vdW-DF2 predicts that O2 adsorbate on the clean (110) surface of tungsten (coverage 0.88 × 10¹⁴ cm⁻², molecular state) (remark: at best metastable, as a reacted form is lower in r2SCAN+rVV10) has a shortest bond length between an O atom of the adsorbate and an W atom of the surface of 1.86 Å.